1. cristobalite-like germanium diselenide (space group I-42d, tetragonal), point defect Ti_Ge: DFT-HSE06 (remark: this method missed its lab check on levels) 0–0 transition energy for hole capture starting from charge state -1 1.53 eV, reorganization energy for hole capture by the q = -1 defect 0.22 eV, mean phonon energy ħω for hole capture at q = -1 30 meV, lower limit of the Huang-Rhys parameter for hole capture at q = -1 7.3, ΔEb (classical, nonradiative hole capture, q = -1) 1.99 eV, free-to-bound emission peak (radiative hole capture, initial q = -1) 1.31 eV
2. R-stacked bilayer H-MoTe2 along the AbA BcB → AbA CaC sliding path, under a vertical pressure of 2 GPa, sites lettered from the bottom, anions in capitals: DFT (LDA) (remark: not checked against measurements) energy per unit length of a shear soliton (FK model) 1.406 eV/nm, tensile DW energy (FK model) 2.236 eV/nm, tensile domain wall width (Frenkel-Kontorova model) 3.60 nm
3. reaction of AlH(CH3)2 with CH3OH to form AlH(CH3O)(CH3) and CH4 in the gas phase: transition-state theory with Eckart tunneling on ωB97M-V//ωB97X-D3(BJ) (remark: this method missed its lab check on rates; overstated, as the saddle lies below the reactants) log₁₀[k∞(100 °C)/(cm³ molec⁻¹ s⁻¹)] -12.1, log₁₀[k∞(200 °C)/(cm³ molec⁻¹ s⁻¹)] -12.5, log₁₀[k∞(300 °C)/(cm³ molec⁻¹ s⁻¹)] -12.8, log₁₀[k∞(400 °C)/(cm³ molec⁻¹ s⁻¹)] -12.9
4. amorphous SiO2 with 1.4 free OH per nm², reaction Si* + Hhfac(g) → Si(hfac)* + H* (on O) at a top Si atom (originally bonded to 4 O), 1.45 nm² cell: r²SCAN+rVV10 (remark: not checked against measurements; a state may be metastable; one patch of a glass that a learned potential made; the site is in a strained three-membered ring; the surface is metastable, as it has a lower form) reaction energy of the ligand uptake step -1.45 eV
5. gaseous PEt, name: ethylphosphorus: ωB97X-D3(BJ) ZPE 1.782 eV, lowest harmonic vibrational wavenumber 224 cm^-1, highest harmonic frequency 3139 cm^-1
6. electron-attachment-induced fragmentation of vapor-phase Ge(O)H2 into Ge(O)H⁻ and neutral H: PBE0-D3(BJ)//ωB97X-D3(BJ) (remark: not checked against measurements) Eth (thermochemical, 0 K) 0.70 eV
7. rhodium aluminide (space group Pm-3m, cubic), freestanding 0.63 nm thick membrane with (110) surface orientation, made, 3 atomic layers, with 8 F atoms/nm² adsorbed in an ordered layer on the top face, 300 K, current along [1-10]: PBEsol on rescaled r²SCAN geometries (remark: not checked against measurements) ballistic conductance per unit width 3.08 G₀/nm, area-specific ballistic conductance G_bal/A 0.378 ×10¹⁵ S/m², ballistic conductance per unit area relative to bulk 0.895, conductivity relative to bulk at the same constant relaxation time 0.650, ballistic conductance normalized to the clean-film value in the same crystallographic direction 0.563
8. AlN(10-10), with one NH2 on each top Al and one H on each top N, surface N atom (bonded to 3 Al, and to Al of the adsorbate; 1.7 Å below the adsorbate-free surface's top heavy atom) beside the adsorbed product of the step N-H* + AlCl3 → N-AlCl2* + HCl, coverage 1.08 per nm²: HSE06 ΔSCF on r²SCAN+rVV10 geometries (remark: its lab check passed, but had no case like this; the product may have lower forms) BE(N 1s) relative to E_vac of the surface prior to adsorption (single-line experimental calibration) 401.28 eV, N 1s BE shift from the substrate signal 0.34 eV
9. O vacancy holding one H in amorphous In-Zn oxide (In:Zn = 1:3): DD-PBE0 (remark: a learned potential made the glass; not checked against measurements) site-to-site standard deviation of the H incorporation energy into the vacancy from H2 gas, per H, q = 0 (empty) and q = +1 (filled), EF at the CBM 0.29 eV, site-to-site standard deviation of the H incorporation energy into the vacancy from H2 gas, per H, q = +2 (empty) and q = +1 (filled), EF at the CBM 0.38 eV
10. amorphous In-Ga-Zn-O (In:Ga:Zn = 1:2:1), Ga atom (with a share of the trapped electrons; neighbours O at 1.86, 1.90 and 1.91 Å; nearest metal In at 2.60 Å; 3.02 Å from the defect) at an O vacancy holding one H (charge -1; as H on metal; the missing O was bonded to 1 In, 1 Ga and 1 Zn; nearest metals Ga at 1.7 Å, In at 2.1 Å, Zn at 2.5 Å, Ga at 2.9 Å and Ga at 3.1 Å): DFT-r2SCAN (remark: such values missed their lab check; a learned potential made the glass; it may ionize in a larger cell; metals trap two of the electrons, and in HSE06 such forms are almost never as stable as charge +1; the sign means little, as η is near 1) gallium-71 quadrupolar coupling C_Q -14.5 MHz, asymmetry parameter of the nuclear quadrupole interaction 0.98
11. interstitial C near the SiO2/4H-SiC interfaces on both polar faces, 2.2 Å into the amorphous SiO2 from interface 2, the C face, (000-1), of 4H-SiC against SiO2, bonded to 2 O + 1 Si at charge +2, bonded to 1 O + 2 Si at charge -2: DFT-HSE06 (remark: one site in one model; includes a wider rearrangement of the stack; this method missed its lab check) effective correlation energy U_eff at charge state +1 -0.09 eV, effective correlation energy U_eff at charge state 0 2.36 eV, effective correlation energy U_eff at charge state -1 1.10 eV
12. prereactive complex in the gas-phase abstraction reaction of Al(C2H5)3 with CH3 forming Al(C2H4)(C2H5)2 and CH4, doublet: r²SCAN-D4//ωB97X-D3(BJ) (remark: not checked against measurements) H_rel (298 K, separated reactants as zero) -70.0 kJ mol⁻¹
13. regular O atom near the interface of amorphous Al2O3 on β-Ga2O3(-201), 2.6 Å into the amorphous Al2O3 from interface 2, total charge +1, reaction: O-H → H on another O, sought towards the channel's middle: r²SCAN + harmonic transition-state theory (remark: one path at one site in one model; the products have a lower arrangement; only H's modes are counted, with one too many at the saddle; no tunnelling; not checked against measurements) reverse-rate isotope ratio, H over D, at T = 125 °C 1.4, reverse-rate isotope ratio, H over D, at T = 400 °C 1.2
14. amorphous indium-zinc oxide (1:2 In:Zn), O atom (bonded to 2 In and 2 Zn; 2.63 Å from the defect) at an O vacancy (charge 0; the missing O was bonded to 4 In; nearest metals In at 1.7 Å, In at 1.8 Å, In at 2.5 Å, Zn at 2.9 Å and In at 2.9 Å): HSE06 on r²SCAN geometries (remark: such values missed their lab check; a learned potential made the glass; includes a lasting rearrangement of the glass) ¹⁷O quadrupole coupling constant (C_Q) 1.59 MHz
15. silicon-doped tetragonal HfO2 (P42/nmc) with 3.12% of cation sites taken by Si and 3.12% of O sites empty without charge compensation, stress-free, one quasi-random Hf31SiO62 cell: r²SCAN+rVV10 effective coordination number of Si 4.0, mean Si bond length 1.671 Å, effective coordination number of Hf 6.4, mean Hf bond length 2.134 Å, effective coordination number of O 3.2, mean O bond length 2.102 Å
16. t-phase Hf0.5Zr0.5O2 (P42/nmc) with 6.25% La (cation-site basis) and 1.56% compensating O vacancies (O-site basis), clamped to the polar phase's (111) plane at +1% biaxial strain, in its own lowest orientation, one quasi-random Hf15Zr15La2O63 cell: r²SCAN+rVV10 (remark: the tetragonal cell is distorted, and is tetragonal only on average) average volume per cation 34.38 Å3, in-plane film stress, averaged over the two in-plane directions (tensile > 0) 1.8 GPa
17. alumina (space group R-3c, rhombohedral), corundum-type structure, in tension along [10-10], other stresses relaxed: DFT-r2SCAN transverse strain along [-12-10] at 10.8% tensile strain -3.8 %, transverse strain along [-12-10] at 12.5% tensile strain -4.7 %
18. amorphous TiO2 with 4.1 OH/nm², reaction O-H* + SiMe3(NMe2) → O-SiMe3* + HNMe2 (SiMe3(NMe2) = (dimethylamino)trimethylsilane), 1.46 nm² cell, gas at 10 Pa: transition-state theory on r²SCAN+rVV10 (remark: this method missed its lab check on sticking probabilities; one patch of a glass that a learned potential made) kB T² d ln k/dT for the reaction from the adsorbed state at 250 °C 0.46 eV, log10 A (s⁻¹), reaction from the adsorbed state, 250 °C 12.7, log10 of the first-order rate constant for reaction of the adsorbed species, in s⁻¹, at 250 °C 8.3, decadic logarithm of the reverse reaction rate constant, k in s⁻¹, at 250 °C 2.7, log10 of the reaction probability at 250 °C -0.6
19. bare (0001) face of ruthenium, reaction Hf(NMe2)4 → C8H23HfN4* + H* (by C-H scission; Hf(NMe2)4 = tetrakis(dimethylamido)hafnium) at a full inhibitor layer of iodoethane (bound by EtI → C2H4* + I* + ½ H2; 2.5 per nm²), less one molecule per cell,, 1.57 nm² cell, gas at 10 Pa: transition-state theory on rev-vdW-DF2//r²SCAN+rVV10 (remark: not checked against measurements; assumes that the H is carried off; no path to this product was searched; the inhibitors move aside, over an unknown barrier; with estimated vibrations) log10 of the net rate per site in s⁻¹ at 150 °C, ignoring competing reactions -0.1, log10 of the net rate per site in s⁻¹ at 250 °C, ignoring competing reactions -1.3, log10 of the net rate per site in s⁻¹ at 350 °C, ignoring competing reactions -2.2
20. S_Al in Al3Ti(110) (Al termination, depth 4.0 Å): rev-vdW-DF2 height of the sulfur atom over the uppermost atoms of the pristine surface -3.98 Å, shift of S from its lattice site 0.02 Å, d_min(S–Ti) 2.42 Å, Bader charge on S -1.38 e, largest atomic displacement in the host lattice 0.32 Å
21. gallium arsenide, (Vac_Ga + H_i) complex, charge 0, spin 1, about Cs symmetry, nucleus: As with 4 Ga at 2.45 to 2.47 Å, 4.06 Å from the atom with the most spin, mean of 2 alike: DD-PBE0 on HSE06 geometries (remark: the ground state is unsure; the isotropic part lacks core polarization) isotropic part of the ⁷⁵As hyperfine interaction 5.60 MHz, axial hyperfine interaction parameter b for ⁷⁵As (where A∥ = a + 2b) 9.24 MHz
22. hydroxylated monoclinic HfO2(-111) surface with terminal and bridging OH densities of 2.3 and 2.3 nm⁻², respectively, reaction O-H* + AlMe3 → O-AlMe2* + CH4 (first ligand exchange), 1.31 nm² cell: r²SCAN+rVV10 d(Al-O) of the new bond, product 1.82 Å
23. cubic boron arsenide, point defect H_i, charge -1, no free-carrier scattering: HSE06 (partly with r²SCAN force constants) + T-matrix and Boltzmann transport (remark: the same calculation in r2SCAN missed its lab check on dopants that give free carriers; from a small supercell, whose images affect the defect strongly) lattice thermal conductivity at room temperature for a defect concentration of 1 × 10¹⁷ cm⁻³ 1600 W/m-K, phonon heat conductivity for 1 × 10¹⁸ defects per cubic centimetre at room temperature 1420 W/m-K, κ_lat(300 K) at a defect concentration of 1×10¹⁹ cm⁻³ 725 W/m-K, lattice heat conductivity for 1 × 10²⁰ defects per cubic centimetre at room temperature 205 W/m-K, phononic thermal conductivity at room temperature with 1 × 10²¹ defects per cubic centimetre 75.1 W/m-K
24. gallium nitride, point defect K_i, in the lowest form on its migration path: DFT-r2SCAN (remark: not checked against measurements) lowest of the three principal elastic dipole components, charge +1, Fermi level pinned to the VBM (positive = lattice dilation) 23.3 eV, P2 (principal elastic dipole components ordered P1 ≤ P2 ≤ P3, positive = expansive), q = +1, EF = E_VBM 25.3 eV, maximum eigenvalue of the elastic dipole tensor Pij for q = +1 and EF = E_VBM (positive = expansive) 35.1 eV